Compound & Space group & Case & Functional & Remark & Result \\
\hline
clean W(110) & - & surface W atom (bonded to 10 W, and to Cl of the adsorbate; level with the adsorbate-free surface's top heavy atom; one of 4 alike) beside reacted AlCl3 (split into AlCl (on W) and 2 × Cl (on W)), adsorbate coverage of 0.88 per nm² & r2SCAN+rVV10 & other products may be lower & minimum W–W bond length 2.65 Å; largest bonded W–W distance 3.16 Å; r(W_surf–Cl_ads) 2.52 Å \\
amorphous Ga-Zn mixed oxide with a molar Ga-to-Zn ratio of 1:1 & - & O atom (bonded to 3 Ga at 1.80 to 1.88 Å), undefected host, quenched structure no. 2 & LAK on r2SCAN geometries & such values missed their lab check; a learned potential made the glass & C_Q (e²qQ/h) of ¹⁷O 4.32 MHz \\
HfO2 & P21/c & cleavage on the (010) plane, baddeleyite structure, axes a < b < c, β = 100°, cut between atomic planes 0.08 Å apart, with O outermost on both sides & r2SCAN meta-GGA & - & unrelaxed separation energy at an opening displacement of 1.05 Å 3.923 J/m2; unrelaxed separation energy at an opening displacement of 1.4 Å 4.892 J/m2; unrelaxed separation energy at an opening displacement of 1.9 Å 5.667 J/m2; unrelaxed separation energy at an opening displacement of 2.6 Å 6.116 J/m2; unrelaxed separation energy at an opening displacement of 3.6 Å 6.307 J/m2; unrelaxed cleavage energy at full separation 6.362 J/m2 \\
Mg substituting for Mo at the (112)[1-10] symmetric tilt grain boundary in C11b MoSi2 & - & 4.89 solute atoms per nm² & LAK + Landauer transport & the same calculation in r2SCAN missed its lab check on pure metals' clean boundaries; may not be converged; sensitive to the cell, as the crystal has few channels & additional specific resistance due to the solute -6.9 fΩ m²; RA 9.47 fΩ m²; average reflection probability R 52.4 %; Landauer conductance divided by cross-sectional area 0.05539 ×10¹⁵ S/m² \\
Si44N62H26 model of a-SiN:H with 20% hydrogen content & - & reaction Si-H + H2 → Si-H + H2 of one molecule with one Si-H bond, for one reaction site picked to give a low-energy product, where H bonded to 1 Si is displaced from Si bonded to 1 H and 3 N, breaking a 1.47 Å bond & rev-vdW-DF2 on r2SCAN+rVV10 geometries & the same calculation in r2SCAN+rVV10 missed its lab check on reaction energies; the glass is a bond-switching model; an exchange, so it measures only a rearrangement of the glass & reaction energy (relative to the gas-phase molecule and pristine glass, by-product in the gas phase, negative if exothermic) 0.00 eV \\
OH-terminated amorphous InGaZnO4 (6.9 OH/nm²) & - & reaction O-AlMeCl* + H2O → O-AlCl(OH)* + CH4 (co-reactant's ligand exchange; following O-H* + AlMe2Cl → O-AlMeCl* + CH4; the grafted Al is bonded to one O and one OH of the surface), 1.16 nm² surface cell & transition-state theory on HSE06-D3(BJ)//r2SCAN+rVV10 & r2SCAN+rVV10 missed its lab check on barriers; a higher saddle may lie on the way; one patch of a glass that a learned potential made; other bonds change too; the barrier may be largely the molecule's release from another site & log10 r (r in s⁻¹ per free site), from the gas phase at 1 Torr and 100 °C -5.0; log10 r (r in s⁻¹ per free site), from the gas phase at 1 Torr and 200 °C -3.5; log10 r (r in s⁻¹ per free site), from the gas phase at 1 Torr and 300 °C -2.5; log10 r (r in s⁻¹ per free site), from the gas phase at 1 Torr and 400 °C -1.8; log10(k/s⁻¹) from the adsorbed state at 100 °C -4.1; log10(k/s⁻¹) from the adsorbed state at 200 °C -0.5 \\
clean Ir(111) & - & reaction Ru(tmm)(CO)3 → C7H5O3Ru* + H* (by C-H scission; Ru(tmm)(CO)3 = tricarbonyl(trimethylenemethane)ruthenium), lateral cell area 1.02 nm², under 10 Pa of gas & transition-state theory on optB88-vdW//r2SCAN+rVV10 & r2SCAN+rVV10 missed its lab check on sticking probabilities; the adsorbed molecule has a nearly broken bond; with estimated vibrations & Arrhenius parameter E_a for the rate constant from the adsorbed state at 250 °C 0.75 eV; log10 of the first-order rate constant for reaction of the adsorbed species, in s⁻¹, at 250 °C 5.8 \\
a 5-atom Ag cluster on bare β-Mo2N(001) & - & unreacted with the surface & r2SCAN+rVV10 & this method missed its lab check; the slab's magnetism may be an artefact & energy of the heaped or upright form less the flat-lying form 1.69 eV \\
Os2Al3-structured Ru2Al3(110) dosed with 16.1 O atoms per nm² at random positions and annealed & - & averaged over 2 configurations, surface cell area 155 Å² & r2SCAN meta-GGA & not checked against measurements; a lower electronic state was found but not used & fraction of reflected electrons with conserved in-plane wavevector 0.46; electron band-switching probability on reflection 0.54 \\
the reaction AlF2I* → AlFI* + F* on Al/Rh-terminated RhAl(110) & - & - & optB88-vdW//rev-vdW-DF2 & this method puts whole depositions too far uphill; a pose with a barely broken bond is lower & reaction energy with each species adsorbed separately 0.46 eV \\
a free-standing (001) film of 8 cation layers cut from monoclinic (P21/c) ZrO2 & - & with 2 × (O replaced by 2 F) on each face per 27 Å² cell & HSE06 on r2SCAN+rVV10 geometries & not checked against measurements; the k-mesh can miss a band edge & ionisation potential averaged over the two faces 10.24 eV; E_vac − E_CBM averaged over both faces 4.91 eV; calculated energy band gap (counting any surface states) 5.3 eV \\
Hf & #194 & vacancy-assisted Ru migration, substitutional on the Hf site, paired with V_Hf & PBEsol on r2SCAN geometries & not checked against measurements & activation energy for migration within the (001) plane 0.84 eV; upper limit on the migration energy for diffusion in all three dimensions 0.85 eV; maximum saddle-point energy of the dopant-moving jumps, with the lowest dopant–vacancy pair as zero 0.84 eV; solute–vacancy binding enthalpy at 0 K (positive when the pair is bound) 0.15 eV \\